Simulation summary

amorphous In-Ga-Zn oxide (In:Ga:Zn = 3:2:1), In atom (bonded to 6 O at 2.08 to 2.47 Å), defect-free, quenched sample 7 by HSE06 on r2SCAN geometries (remark: such values missed their lab check, which had only other elements; a learned potential made the glass) => quadrupole coupling C_Q of ¹¹⁵In 241 MHz
a-In-Ga-O (cation ratio In:Ga = 3:1), In atom (bonded to 4 O; to 5 O without the defect; 3.89 Å from the defect) at interstitial H (charge -1; as a hydroxyl; nearest metals In at 2.6 Å, In at 2.6 Å, In at 2.9 Å, In at 3.2 Å and In at 3.5 Å) by r²SCAN (remark: such values missed their lab check, which had only other elements; a learned potential made the glass; metals trap two of the electrons, and in HSE06 such forms are almost never as stable as charge +1) => quadrupole coupling C_Q of ¹¹⁵In -265 MHz, field-gradient asymmetry η 0.45
a-In-Zn-O (cation ratio In:Zn = 2:1), In atom (bonded to 6 O; 3.98 Å from the defect) at two interstitial H from a split H2 (charge 0; as one H on metal and a hydroxyl; the metals nearest to either H are Zn at 1.8 Å, In at 2.0 Å, Zn at 2.5 Å, In at 2.6 Å and In at 2.6 Å) by HSE06 on r2SCAN geometries (remark: such values missed their lab check, which had only other elements; a learned potential made the glass; the sign means little, as η is near 1) => quadrupole coupling C_Q of ¹¹⁵In -163 MHz
a-In-Ga-O (cation ratio In:Ga = 2:1), In atom (with a share of the trapped electrons; neighbours O at 2.09, 2.15, 2.21 and 2.22 Å; nearest metal Ga at 2.62 Å; 3.38 Å from the defect) at an O vacancy holding one H (charge -1; as H on metal; the missing O was bonded to 2 In and 1 Ga; nearest metals In at 1.9 Å, In at 2.0 Å, Ga at 2.8 Å, In at 3.4 Å and In at 3.4 Å) by LAK on r2SCAN geometries (remark: such values missed their lab check, which had only other elements; a learned potential made the glass; it may ionize in a larger cell; metals trap two of the electrons, and in HSE06 such forms are almost never as stable as charge +1; includes a lasting rearrangement of the glass; the sign means little, as η is near 1) => quadrupole coupling C_Q of ¹¹⁵In 221 MHz, field-gradient asymmetry η 0.98
amorphous form of In2O3, In atom (bonded to 6 O at 2.13 to 2.38 Å), quenched, defect-free, sample ID 5 by r²SCAN (remark: such values missed their lab check, which had only other elements; a learned potential made the glass) => quadrupole coupling C_Q of ¹¹⁵In 167 MHz, field-gradient asymmetry η 0.21
amorphous In-Ga-Zn-O (In:Ga:Zn = 4:1:1), In atom (bonded to 5 O; to 6 O without the defect; 2.85 Å from the defect) at an O vacancy with one H 2.6 Å away (charge -1; as H on metal; the missing O was bonded to 3 In and 1 Zn; the metals nearest to the vacant site are Ga at 1.7 Å, In at 1.7 Å, In at 2.5 Å, In at 2.9 Å and Zn at 3.2 Å) by r²SCAN (remark: such values missed their lab check, which had only other elements; a learned potential made the glass; metals trap two of the electrons, and in HSE06 such forms are almost never as stable as charge +1) => quadrupole coupling C_Q of ¹¹⁵In 284 MHz, field-gradient asymmetry η 0.87
amorphous In-Ga-Zn-O (In:Ga:Zn = 3:1:1), In atom (bonded to 5 O; 3.52 Å from the defect) at an O vacancy (charge +2; the missing O was bonded to 2 In and 1 Ga; nearest metals Ga at 2.1 Å, In at 2.2 Å, In at 2.3 Å, In at 3.1 Å and Zn at 3.4 Å) by HSE06 on r2SCAN geometries (remark: such values missed their lab check, which had only other elements; a learned potential made the glass) => quadrupole coupling C_Q of ¹¹⁵In -256 MHz